Simulation summary

AmNbO4 (P2/c)
functional: r2SCAN meta-GGA
Bader volume averaged over Am sites: 16.5 Å^3
Bader volume averaged over Nb sites: 9.6 Å^3
Bader volume averaged over O sites: 13.0 Å^3

Mo5O14 (P-1)
functional: HSE06 hybrid DFT
calculated min. direct gap: 0.49 eV

Pu4NaBr10 (I4/m)
functional: r2SCAN+rVV10
formation energy: -1.87 eV per atom

Ga2Ag8Mg (C2/m)
functional: r2SCAN meta-GGA
CIE 1976 lightness: 89
a* coordinate in CIELAB color space: 0.00
CIE b*: 2
colour coordinate C* (CIELAB): 2

C7H5Cl2O2Re (P21/m)
functional: r2SCAN with spin–orbit coupling
VB spin splitting: 0.00 meV
linear-in-k valence-band spin-splitting parameter: 0.00 eV Å
spin-splitting energy ΔE (CB): 0.00 meV
k-linear conduction-band spin-splitting coefficient: 0.00 eV Å

AgPtMg (C2/m)
functional: r2SCAN meta-GGA
ε_2 at 0.5 eV excluding the intraband (Drude) term: 34
ε_2 at 0.75 eV excluding the intraband (Drude) term: 29
ε_2 at 1 eV excluding the intraband (Drude) term: 28
ε_2 at 1.25 eV excluding the intraband (Drude) term: 21
ε_2 at 1.5 eV excluding the intraband (Drude) term: 16
ε_2 at 2 eV excluding the intraband (Drude) term: 14

SiC2N4 (Pn-3m)
functional: r2SCAN meta-GGA
hydrostatic pressure coefficient of the energy gap: 18.8 meV/GPa
calculated band gap volume deformation potential: -2.10 eV
calculated hydrostatic deformation potential of the lowest direct gap (dE/d ln V): -2.13 eV
hydrostatic bulk modulus: 112 GPa

KCoTc2O8 (P-3)
functional: r2SCAN+U
on-site magnetic moment m_Co: 2.49 μ_B
on-site magnetic moment m_Tc: -0.17 μ_B

ZnEuSbF (P4/nmm), 121Sb Mössbauer spectrum
functional: r2SCAN meta-GGA
δ_IS (Sb, rel. to InSb): 1.01 mm/s
Sb quadrupole coupling constant: -0.59 mm/s
principal EFG component V_zz at the Sb site: 1.36 ×10²¹ V/m²
η_Q(Sb): 0.11

CdCu2GeTeSe3 (Cm)
functional: r2SCAN+rVV10
conduction-band density-of-states effective mass: 0.044 m_e
N_c at 300 K: 2.3e+17 per cm³
gap to the next-higher conduction band: 1.60 eV
hole effective mass: 0.61 m_e
effective hole mass for density of states calculations: 1.0 m_e
effective density of states for holes at T = 300 K: 2.6e+19 per cm³

RuMg2Y3 (Cmmm)
functional: r2SCAN meta-GGA
principal EFG component V_zz at the Ru site: -1.70 ×10²¹ V/m²
η_Q(Ru): 0.80
magnitude of C_Q(Ru): 18.9 MHz
maximum ruthenium nuclear quadrupole resonance (NQR) frequency: 5.16 MHz

hexahydroborite (Ca[B(OH)4]2·2H2O)
functional: r2SCAN+rVV10
splitting of the top two valence bands: 0.00 eV

Al2Au4Zr3 (C2/m)
functional: r2SCAN meta-GGA
resistivity × MFP, worst axis: 27.6 ×10⁻¹⁶ Ω m²
current spin polarisation P: 2 %

Sn3In4O12 (P-1)
functional: r2SCAN meta-GGA
hydrostatic pressure coefficient of the energy gap: 44.7 meV/GPa
calculated band gap volume deformation potential: -8.09 eV
calculated hydrostatic deformation potential of the lowest direct gap (dE/d ln V): -8.57 eV
hydrostatic bulk modulus: 181 GPa

Pd4AgP (C2/c)
functional: r2SCAN meta-GGA
ε_2 at 3 eV excluding the intraband (Drude) term: 10
ε_2 at 5 eV excluding the intraband (Drude) term: 6.5

FePdPtCu (I-4m2)
functional: r2SCAN meta-GGA
D(E_F) with spin-orbit interaction: 0.40 per eV per atom